Calculated properties

RuCoSi2 (space group P4/mmm) by PET-OMat-S (machine-learned potential) => bulk modulus 223 GPa
Ni2AgSn (space group Fm-3m) by DFT (LDA) => bulk modulus 175 GPa